Simulation summary

| Formula | Symmetry | System | Theory | Remark | Result |
|---|---|---|---|---|---|
| GdAsO4 (gadolinium arsenate) | Cmcm | - | GGA-PBE | - | mean atomic volume 15.6 Å³/atom |
| HgBeCrF4 | P4/n | double counting: following, kelvin: 600 | PBEsol+DMFT at 600 K, paramagnetic | - | largest long-lived local moment along one axis in paramagnetic DMFT 3.8 Bohr magnetons; largest instantaneous local magnetic moment along one axis from DMFT 3.87 Bohr magnetons |
| Li2LuAlO4 | I-42m | - | DD-r2SCANH with spin-orbit coupling | - | offset of the lowest direct gap above the band gap computed with DD-r²SCANH 0.15 eV |
| KNbWO6 | P3 | - | DD-r2SCANH with spin-orbit coupling | - | calculated bandgap energy 6.59 eV |
| LaSnSbP | P4/nmm | - | GGA-PBE | - | mean atomic volume 30.1 Å³/atom |
| Ti10Al9 | I4/mmm | - | r²SCAN | - | density 3.90 g/cc; energy relative to the most stable decomposition products 6 meV atom⁻¹; cohesive energy of the solid 4.59 eV per atom; density of states at the Fermi level 0.77 per eV per atom |
| Pa2CuSn6 | Fm-3m | - | r²SCAN | - | magnetization M 0.00 μB per atom |
| SmInSn2 | P4/mmm | - | r²SCAN | 4f moments left out | magnetization M 0.00 μB per atom |
| BaGa2Se4 | Cccm | - | HSEsol | - | mean atomic volume 28.3 Å³/atom |
| NaNbTeO6 | R3 | - | r²SCAN | - | mean atomic volume 12.3 Å³/atom |
| Rb2PdI2Br4 | I4/mmm | - | r2SCAN+rVV10 | - | ΔH_f -1.06 eV per atom |
| NiFe2F6 | C2/m | - | r2SCAN+U | - | ΔH_f -2.40 eV per atom |